Computed values

AlScTeO<sub>6</sub> (P-31c, No. 163) was studied in r²SCAN shifted to the HSE06 gap, where its static refractive index n(0) equals 1.89, its electronic part of the relative permittivity (ε<sub>el</sub>) equals 3.56, its optical constant n at 589 nm equals 1.91, its long-wavelength birefringence equals 0.041, its double refraction for 589 nm light equals 0.041 and its Abbe number V<sub>d</sub> equals 47.